Calculated properties

Na2La2BiCl5 (I4/mmm) | GW (G0W0 from HSE06) | calculated lowest direct band-gap energy E_dir 0.770 eV
Al2CdZr (P4/mmm) | HSE | C13 54.11 GPa | C33 191.7 GPa | C44 67.19 GPa | Poisson's ratio ν_H in the Hill approximation 0.220 | v_L (polycrystal) 5.809 km/s | polycrystalline transverse sound velocity 3.482 km/s